Task: estimate the GGA-PBEsol result for Ta5Nb3 (Im-3m, #229).
Answer: longitudinal wave velocity of the polycrystalline aggregate 4.443 km s⁻¹, transverse elastic wave velocity in the polycrystal 2.031 km s⁻¹ and elastic-constant Debye temperature TD 262.0 K

Q: What does MACE-MPA-0 (machine-learned potential) give for Ta3Nb2Rh (P4/mmm, #123) (-0.75% biaxial strain in the (001) plane)?
A: The atomic volume is 17.4 A^3/atom.

Task: estimate the SCAN result for WV3O8 (P2/m, #10) (+1.2% shear strain between [010] and [001]).
Answer: magnetic moment per atom 0.35 μB/atom

Task: estimate the HSE06+BSE result for 2H-YCuO2 (P63/mmc).
Answer: Eb (lowest direct exciton) 1.067 eV, energy of the first bright exciton 3.467 eV, threshold energy for strong absorption (10 per micrometer) 3.259 eV, optical reflectivity at a wavelength of 589 nm 16.29 % and n at 589 nm 2.354